DFT results

* wurtzite zinc(II) oxide (P6<sub>3</sub>mc), (In<sub>Zn</sub>–V<sub>Zn</sub>) defect complex, charge 0, spin 1/2, about C1 symmetry, nucleus: Zn with 4 O at 1.94 to 2.00 Å, 2.0 Å from the atom with the most spin: PBEsol on HSE06 geometries ⁶⁷Zn quadrupolar coupling constant C<sub>Q</sub> 11.5 MHz, spin density integrated over the atom's Voronoi cell 0.013 electrons